DFT results

Calculations on the recoil ejection of CH3 from the surface of α-cristobalite SiO2(101) with 4.9 Si-CH3 per nm² (single 4.817 eV recoil event, entire CH$_{3}$ fragment knocked perpendicularly away from the surface, initially held by 1 C–Si bond with its C atom 0.70 Å lower than the highest atom, lateral cell area 1.63 nm², 0 K) with r2SCAN molecular dynamics yield a force on CH$_{3}$ at 6.97 fs (positive back toward the surface) of 3.50 eV/Å, a force on CH$_{3}$ at 16.66 fs (positive back toward the surface) of 2.88 eV/Å, a force on CH$_{3}$ at 28.66 fs (positive back toward the surface) of 1.32 eV/Å and a force on CH$_{3}$ at 48.16 fs (positive back toward the surface) of 0.53 eV/Å.